Simulation summary

Crystal	Symmetry	Method	Result
Ru3Ga2Al	Cmmm, no. 65	r2SCAN	interband ε2 (0.5 eV) 39; interband ε2 (0.75 eV) 13; interband ε2 (1 eV) 6.2; interband ε2 (1.25 eV) 3.3; interband ε2 (1.5 eV) 2.0; interband ε2 (2 eV) 3.2
CuP4S3I	Cmce, no. 64	r2SCAN+rVV10	nearest neighbours (P–S) 2.09 Å; nearest neighbours (Cu–P) 2.24 Å; nearest neighbours (Cu–I) 2.61 Å
Tl5Br4F	I4/mmm	r2SCAN+rVV10	distance to the next valence band 0.12 eV
Ca2NiH4	C2/c, no. 15	r2SCAN	mean Bader basin volume (Ca) 14.4 Å³; mean Bader basin volume (Ni) 18.9 Å³; mean Bader basin volume (H) 10.3 Å³
Rb3TlCu2F9	P-3m1	r2SCAN	volume 15 Å³ per atom
Sr2Ir4Ge3Sb	P-4m2, no. 115	r2SCAN	interband ε2 (3 eV) 8.8; interband ε2 (5 eV) 6.1
Tl2CeI4Br2	C2/m, no. 12	r2SCAN+rVV10	energy above hull 68 meV/atom; cohesive energy 3.14 eV/atom; density 5.72 g/cm³; formation energy with spin-orbit coupling -1.120 eV/atom
BiCr3(BO3)4	R32, no. 155	HSE06	theoretical least direct gap 4.48 eV; theoretical band gap with spin-orbit coupling 3.95 eV
LaMgPt	P-62m	r2SCAN	wavelength (dip in reflectance) 410 nm; reflectance (dip in reflectance) 33 %
Cr3SBr4Cl3	P3m1, no. 156	r2SCAN+U+rVV10 shifted to the HSE06 gap	onset of direct absorption at 1 per μm 2.84 eV; theoretical onset above band gap 0.11 eV; onset of direct absorption at 10 per μm 2.94 eV; direct absorption at 589 nm 0.00 per μm; efficiency of an ideal solar cell 0.5 μm thick by direct absorption 6.2 %
ZrTi2Ni	Cmcm, no. 63	r2SCAN	reflectance (450 nm) 53 %; reflectance (550 nm) 55 %; reflectance (633 nm) 60 %; reflectance (650 nm) 60 %
Ba3CeS7	Imm2	r2SCAN+rVV10	energy above hull 6 meV/atom; cohesive energy 4.93 eV/atom; density 4.25 g/cm³